Computed values

Q: What does rVV10 give for SrTa2Si2C [P4/mmm, #123]?
A: The computed band gap Eg is 0.00 eV.

Q: What does sX-LDA give for As4Se3 [R-3m, #166]?
A: The computed band gap Eg is 0.00 eV.

Q: What does r2SCAN+D3(BJ)-ATM give for MgY2Al7 [P-4m2]?
A: The computed band gap Eg is 0.00 eV.

Task: estimate the GGA-PBEsol result for Cs4RbCuO2Te [P4/mmm, #123] (lattice parameters set to Cs4RbCuO2Se values) (remark: doubtful).
Answer: static relative permittivity 10.1